DFT results

An In atom (bonded to 5 O; 3.88 Å from the defect) at an O vacancy holding two H (charge 0; as two H on metals; the missing O was bonded to 2 Ga and 1 Zn; nearest metals Ga at 1.9 Å, Zn at 2.1 Å, Ga at 2.2 Å, In at 3.4 Å and Ga at 3.7 Å) in low-density non-crystalline InGaZnO4 (mass density 5.24 g/cm³) was studied in HSE06 on r2SCAN geometries (remark: such values missed their lab check, which had only other elements; a learned potential made the glass), where its quadrupole coupling C_Q of ¹¹⁵In equals 301 MHz.